HfMoN2 (P-3m1), -0.8% (10-10) biaxial strain; r2SCAN; volume 11 A^3/atom